CaPd$_3$Ge in Imma by r2SCAN → θ$_D$ from the mean sound velocity 225.5 K